crystal	space group	method	total DOS at the Fermi energy calculated with SOC [per eV per atom]
Pd8Pt2Ge	C2/m	r2SCAN meta-GGA	1.08
Au3 Te4 Zr1	P-43m	r2SCAN+rVV10	0.48
Au1 O6 Pt3	Cmmm	r2SCAN meta-GGA	0.15
Ti8GeSb2	C2/m	r2SCAN meta-GGA	0.64
Sb3 Sn8	R-3m	r2SCAN+rVV10	0.48
Ca1 Ru2 Sb2	I4/mmm	r2SCAN meta-GGA	0.32
La3 Sb2 Te1	P-3m1	r2SCAN+rVV10	0.34
N1 Na1 Pb1	P-1	r2SCAN meta-GGA	0.49